SrSeO3 (space group Pnma), (011) facet, O-terminated, with Sr beneath, from the bulk band edges
functional: HSE06
ionization energy: 6.84 eV

YScO3 (space group R-3), (0001) facet, Sc-terminated, with 3 O beneath, from the bulk band edges
functional: HSE06
ionization energy: 4.87 eV

In3CrF6 (space group R-3), (12-32) facet, In-terminated, with F (out of InF2), F, InF (out of InF2), 2 F and F beneath, from the bulk band edges
functional: r2SCAN+U
ionization energy: 5.10 eV

Ca2MnFeO5 (space group Pnma), (001) surface, ending in 2 O over O, from the bulk band edges
functional: HSE06
ionization energy: 6.41 eV